DFT results

compound, space group, system, theory, density of states within about 0.2 eV of the Fermi level [states/eV per atom]
Nb2WSi2, P4/mbm, "(100) surface, 9.8 Å film", r2SCAN meta-GGA, 0.502